Calculated properties

DD-r2SCANH with spin-orbit coupling predicts that Mg2Ge3O8 (#12) has a DD-r²SCANH direct–fundamental gap difference E_g,dir − E_g of 0.26 eV.
DD-r2SCANH with spin-orbit coupling gives STO (#38) a DD-r²SCANH direct–fundamental gap difference E_g,dir − E_g of 0.42 eV.
DD-r2SCANH with spin-orbit coupling predicts that MgZn2Te3 (#9) has a DD-r²SCANH direct–fundamental gap difference E_g,dir − E_g of 0.00 eV.
DD-r2SCANH with spin-orbit coupling predicts that ordered SrSe0.25S0.75 (#12) has a DD-r²SCANH direct–fundamental gap difference E_g,dir − E_g of 0.40 eV.
DD-r2SCANH with spin-orbit coupling predicts that La3InSe6 (Cmc21) has a DD-r²SCANH direct–fundamental gap difference E_g,dir − E_g of 0.13 eV.
DD-r2SCANH with spin-orbit coupling gives rubidium peroxide (#71) a DD-r²SCANH direct–fundamental gap difference E_g,dir − E_g of 0.09 eV.
DD-r2SCANH predicts that CaAl2SiN4 (#121) has a DD-r²SCANH direct–fundamental gap difference E_g,dir − E_g of 0.30 eV.
DD-r2SCANH with spin-orbit coupling gives AgZnGaS3 (#8) a DD-r²SCANH direct–fundamental gap difference E_g,dir − E_g of 0.05 eV.
DD-r2SCANH with spin-orbit coupling gives AgNbO3 (Pm-3m) a DD-r²SCANH direct–fundamental gap difference E_g,dir − E_g of 0.15 eV.
DD-r2SCANH with spin-orbit coupling gives Cu2CdO4 (#88) a DD-r²SCANH direct–fundamental gap difference E_g,dir − E_g of 0.00 eV.
DD-r2SCANH with spin-orbit coupling predicts that BiSb3S6 (#31) has a DD-r²SCANH direct–fundamental gap difference E_g,dir − E_g of 0.02 eV.
DD-r2SCANH with spin-orbit coupling predicts that ordered ZnTe0.25S0.75 (#215) has a DD-r²SCANH direct–fundamental gap difference E_g,dir − E_g of 0.00 eV.
DD-r2SCANH with spin-orbit coupling predicts that RbLiHgTe2 (#119) has a DD-r²SCANH direct–fundamental gap difference E_g,dir − E_g of 0.00 eV.
DD-r2SCANH with spin-orbit coupling gives CaZn4O5 (#156) a DD-r²SCANH direct–fundamental gap difference E_g,dir − E_g of 0.00 eV.
DD-r2SCANH gives α-silicon nitride (#159) a DD-r²SCANH direct–fundamental gap difference E_g,dir − E_g of 0.07 eV.
DD-r2SCANH with spin-orbit coupling predicts that K2Ga2Sb2O7 (#164) has a DD-r²SCANH direct–fundamental gap difference E_g,dir − E_g of 0.33 eV.
DD-r2SCANH gives CaScAlSiO6 (#14) a DD-r²SCANH direct–fundamental gap difference E_g,dir − E_g of 0.00 eV.
DD-r2SCANH with spin-orbit coupling predicts that CuTaO3 (#167) has a DD-r²SCANH direct–fundamental gap difference E_g,dir − E_g of 0.02 eV.
DD-r2SCANH with spin-orbit coupling predicts that Zr3SnO8 (#215) has a DD-r²SCANH direct–fundamental gap difference E_g,dir − E_g of 0.05 eV.
DD-r2SCANH with spin-orbit coupling gives Ba2Lu2O5 (#46) a DD-r²SCANH direct–fundamental gap difference E_g,dir − E_g of 0.00 eV.
DD-r2SCANH with spin-orbit coupling gives Ba3SbBO3 (#194) a DD-r²SCANH direct–fundamental gap difference E_g,dir − E_g of 0.02 eV.
DD-r2SCANH with spin-orbit coupling gives Al2TeS2 (#109) a DD-r²SCANH direct–fundamental gap difference E_g,dir − E_g of 0.04 eV.
DD-r2SCANH with spin-orbit coupling gives AcGaO3 (#221) a DD-r²SCANH direct–fundamental gap difference E_g,dir − E_g of 0.00 eV.
DD-r2SCANH with spin-orbit coupling gives wurtzite magnesium telluride a DD-r²SCANH direct–fundamental gap difference E_g,dir − E_g of 0.00 eV.